First-principles data

1. Ba5SrSO5 (space group Cm): PBEsol alloy formation enthalpy from the C2/m parent compounds Ba₅SrO₆ and Ba₅SrS₆ 55.50 meV/atom